Calculated properties

r2SCAN gives Co1 Mn2 Ti3 in P4/mmm a logarithmic volume derivative of the magnetic moment of 6.75 and a modulus of hydrostatic compression of 132 GPa. r2SCAN predicts that N1 S3 Y3 in Pnma has a hydrostatic pressure coefficient of the energy gap of -58.1 meV/GPa, a calculated ∂Eg/∂(ln V) of 4.20 eV, a calculated volume deformation potential of the minimum direct band gap of 4.20 eV and a modulus of hydrostatic compression of 72.3 GPa.